First-principles data

In experiments on Fe0.5Ni0.5 (alloy, Fm-3m), the ordered moment is 2.54 μB (single crystal, for Fe, 300 K, disordered, neutron scattering). At the GGA-PBE level, L10 NiFe in P4/mmm shows a density of states within about 0.2 eV of the Fermi level of 0.617 states/eV per atom, a mean Fermi velocity of 4.572 10⁵ m/s, a spin polarisation near the Fermi level of -31.32 % and a largest spin moment on one atom of 2.551 μB. At the GGA-PBEsol level, the (110) surface plane of PtNiSi in No. 216 (film thickness 9.7 Å) shows a density of states within about 0.2 eV of the Fermi level of 0.420 states/eV per atom. At the GGA-PBEsol level, the (101̄0) surface plane of Ta₅NbN₆ in No. 189 (film thickness 4.5 Å) shows a density of states within about 0.2 eV of the Fermi level of 0.919 states/eV per atom. According to r²SCAN, the (101) surface plane of LaCo₂Ge₂ in No. 139 (film thickness 3.8 Å) has a density of states within about 0.2 eV of the Fermi level of 0.419 states/eV per atom. At the AM05 level, the (010) surface plane of Fe₂Co in No. 69 (film thickness 6.0 Å) shows a density of states within about 0.2 eV of the Fermi level of 0.889 states/eV per atom, a spin polarisation near the Fermi level of -52.63 % and a largest spin moment on one atom of 2.685 μB. According to GGA-PBE, the (0001) surface plane of ordered In₀.₂₅Al₀.₇₅ in No. 194 (film thickness 12.8 Å) has a density of states within about 0.2 eV of the Fermi level of 0.465 states/eV per atom. At the GGA-PBEsol level, the (100) surface of β-Sn in I41/amd (11.7 Å film) shows a density of states within about 0.2 eV of the Fermi level of 0.516 states/eV per atom. At the GGA-PBEsol level, the (111) surface of NiSi2 in Fm-3m (9.3 Å film) shows a density of states within about 0.2 eV of the Fermi level of 0.339 states/eV per atom. At the GGA-PBEsol level, the (110) surface of Ti2NbN3 in I4/mmm (8.6 Å film) shows a density of states within about 0.2 eV of the Fermi level of 0.481 states/eV per atom. At the LDA level, the (112̄0) surface plane of LuScSbBi in No. 160 (film thickness 8.6 Å) shows a density of states within about 0.2 eV of the Fermi level of 0.305 states/eV per atom. At the WC level, a (010)-cut slab of Ta₂O₅ (t ≈ 13 Å, outermost O atoms replaced with Se) shows a density of states within about 0.2 eV of the Fermi level of 0.384 states/eV per atom. According to GGA-PBE, a (110)-cut slab of AuInSn (t ≈ 9 Å, outermost In atoms replaced with Al) (remark: doubtful) has a density of states within about 0.2 eV of the Fermi level of 0.439 states/eV per atom. According to r²SCAN, LaBi₃ in No. 221 has a density of states within about 0.2 eV of the Fermi level of 0.538 states/eV per atom and a mean Fermi velocity of 8.418 10⁵ m/s. At the GGA-PBE level, a (101̄1)-cut slab of Ni₃S₂ (thickness: approx. 8 Å) shows a density of states within about 0.2 eV of the Fermi level of 0.604 states/eV per atom. At the rev-vdW-DF2 level, a 2D sheet of MnTiS₂Br₂ in No. 25 (2 monolayers) shows a density of states within about 0.2 eV of the Fermi level of 0.638 states/eV per atom, a spin polarisation near the Fermi level of -4.77 % and a largest spin moment on one atom of 3.585 μB. At the GGA-PBEsol level, the (010) surface of TiSi in Cmmm (6.2 Å film) shows a density of states within about 0.2 eV of the Fermi level of 0.738 states/eV per atom.